First-principles data

Ti on InP(001) was studied in r2SCAN with HSE06 band edges (remark: this method failed a lab check: a barrier's change between two contacts on one III–V crystal; this method failed a lab check: a barrier's change between two nitrides or other such compounds on Si or Ge), where its electron injection barrier equals 0.17 eV and its hole injection barrier equals 1.16 eV. Experiment gives Ti on InP a Schottky barrier for electrons of 0.35 eV (n-type, Pd/Ti bilayer contact, I-V) and a Schottky barrier for holes of 0.74 eV (p-type). Within r2SCAN with HSE06 band edges, the CdS (0001)–Cu interface (remark: this method failed a lab check: a barrier's change between two contacts on one III–V crystal; this method failed a lab check: a barrier's change between two nitrides or other such compounds on Si or Ge) is found to have an electron injection barrier of 0.36 eV and a hole injection barrier of 1.80 eV. In experiments on Cu on CdS, the Schottky barrier for electrons is 0.5 eV (300 K, n-type; average where reported values spread). Within r2SCAN with HSE06 band edges, NiSb2 on 4H-SiC(000-1) (remark: this method failed its lab check) is found to have an electron injection barrier of 1.28 eV and a hole injection barrier of 1.86 eV. Within r2SCAN+rVV10 with HSE06 band edges, cubic C (110) contacted by trigonal Ta₂N (10-10) (remark: this method failed a lab check: a barrier's change between two metals on one substrate) is found to have an electron injection barrier of 3.97 eV and a hole injection barrier of 1.34 eV.